Simulation summary

GeAsSe, sheet, under an in-plane biaxial strain of +2% by DFT (PBEsol) → elastic strain energy 5.278 meV per atom, mean normal membrane stress (tension positive) 1.042 N/m
Pr2CuO4 (I4/mmm) by r2SCAN meta-GGA → magnetic moment 0.50 μB per atom